We ran PBEsol+D3(BJ) on tin disulfide (Imma, no. 74) (remark: doubtful: it includes the strain energy of another functional's geometry) and found that its energy difference ΔE with respect to the I4/m phase is 48.03 meV/atom.

When O1-nickel dioxide (P-3m1, no. 164) is calculated with r²SCAN+rVV10 (remark: doubtful: it includes the strain energy of another functional's geometry), the energy difference ΔE with respect to the I4/m phase is -45.35 meV/atom.

We ran r²SCAN+rVV10 on cubic lead zirconate (starting from the Pm-3m structure) and found that its energy difference ΔE with respect to the I4/m phase is -23.45 meV/atom.

We ran LAK on Pb₂MgMoO₆ (Fm-3m, no. 225) (remark: doubtful: it includes the strain energy of another functional's geometry) and found that its energy difference ΔE with respect to the I4/m phase is 2.22 meV/atom.